DFT results

DFT-r2SCAN run on Ag2Sc2GeO6 [C2/m] finished: Ge 4p electron count per atom (filled states) = 0.9, barycentre of the filled part of the Ge 4p band referenced to the valence band edge E_v = -5.41 eV, O 2p electron count per atom (filled states) = 5.0, barycentre of the filled part of the O 2p band referenced to the valence band edge E_v = -3.39 eV
DFT-r2SCAN run on La4PtAg3 [Pmm2] finished: La 5d electron count per atom (filled states) = 2.2, occupied La 5d band center relative to the Fermi level = -1.83 eV, La 4f electron count per atom (filled states) = 0.1, occupied La 4f band center relative to the Fermi level = -1.92 eV, Pt 5d electron count per atom (filled states) = 8.9, occupied Pt 5d band center relative to the Fermi level = -3.35 eV
r2SCAN+rVV10 run on RaSn2O2(OH)2 [P21/m] finished: H 1s electron count per atom (filled states) = 0.3, barycentre of the filled part of the H 1s band referenced to the valence band edge E_v = -6.89 eV
r2SCAN+U run on KCoFe(PO4)2 [P21/c] finished: P 3p electron count per atom (filled states) = 1.0, barycentre of the filled part of the P 3p band referenced to the valence band edge E_v = -5.68 eV, O 2p electron count per atom (filled states) = 5.1, barycentre of the filled part of the O 2p band referenced to the valence band edge E_v = -3.49 eV
DFT-r2SCAN run on MgHfIrIn [P4mm] finished: In 5p electron count per atom (filled states) = 2.6, occupied In 5p band center relative to the Fermi level = -3.19 eV
r2SCAN+rVV10 run on C7H8N2S [P21/c] finished: S 3p electron count per atom (filled states) = 3.7, barycentre of the filled part of the S 3p band referenced to the valence band edge E_v = -3.72 eV
DFT-r2SCAN run on InSnO2 [R-3m] finished: In 5s electron count per atom (filled states) = 0.6, occupied In 5s band center relative to the Fermi level = -6.74 eV, In 5p electron count per atom (filled states) = 0.7, occupied In 5p band center relative to the Fermi level = -4.99 eV, Sn 5s electron count per atom (filled states) = 1.5, occupied Sn 5s band center relative to the Fermi level = -6.30 eV
r2SCAN+rVV10 run on C24H16Cl4Hg2N6 [P-1] finished: Hg 5d electron count per atom (filled states) = 9.9, barycentre of the filled part of the Hg 5d band referenced to the valence band edge E_v = -5.05 eV, C 2p electron count per atom (filled states) = 2.7, barycentre of the filled part of the C 2p band referenced to the valence band edge E_v = -4.92 eV, N 2p electron count per atom (filled states) = 3.5, barycentre of the filled part of the N 2p band referenced to the valence band edge E_v = -3.84 eV